Ni solute at the Cu Σ5(210)[001] STGB (fcc), segregant areal density 1.17 nm^-2 / r²SCAN (remark: this method missed its lab check; the solute's site lies off the boundary plane) / segregation energy at the most stable site, relative to the most stable site in bulk Cu (negative = bound) 0.00 eV